Simulation summary

Within HISS, the gold–nitrogen complex (AuSi–NSi) in diamond cubic silicon (total spin moment of 2 μB in the 0 charge state and 1 μB in the -1 charge state) (remark: the spin is unsure; such values missed their lab check) is found to have a vertical optical emission energy, conduction band to defect, charge 0 before capture of 0.34 eV, a vertical optical ionization energy, electron to the conduction band, initial charge state -1 of 0.69 eV, a vertical luminescence energy for valence-band hole capture, initial defect charge -1 of 0.73 eV and a Franck-Condon photoionization energy for hole release from charge 0 of 1.08 eV.
a lone W adatom on the Au-alloyed Ru(0001) surface, with Au in 25% of top-layer sites was studied in DFT (PBEsol) (remark: not checked against measurements; the added element's arrangement is assumed), where its adatom migration barrier for hopping in the most favorable direction equals 2.079 eV and its adatom–substrate atom exchange barrier equals 2.428 eV.
An In atom (bonded to 5 O and 1 H; to 5 O without the defect; 2.00 Å from the defect) at an O vacancy holding two H (charge 0; as two H on metals; the missing O was bonded to 1 In, 1 Ga and 1 Zn; nearest metals Ga at 1.7 Å, Zn at 2.1 Å, In at 2.2 Å, Zn at 3.4 Å and Ga at 3.5 Å) in amorphous oxide with a metal composition of In:Ga:Zn = 2:1:2 was studied in r2SCAN meta-GGA (remark: such values missed their lab check, which had only other elements; a learned potential made the glass), where its QCC C_Q for In-115 equals 161 MHz and its EFG tensor asymmetry equals 0.42.
C on O's site next to Si on Al's site in alpha-Al2O3 [R-3c] (charge +2, spin 1/2, about C1 symmetry) was studied in r²SCAN on HSE06 geometries, where its total spin population on the Al atoms equals 0.09 electrons, its total spin population on the C atoms equals 0.69 electrons, its total spin population on the O atoms equals 0.23 electrons and its total spin population on the Si atoms equals 0.00 electrons.